| compound | space group | theory | product of λ and the phonons' mean square energy in r2SCAN, with any correction for spin-orbit coupling [meV²] | logarithmic mean energy of the phonons that couple [meV] |
|---|---|---|---|---|
| tetragonal Ba$_4$LaO$_5$ | I4 | r2SCAN | 199 | 19.4 |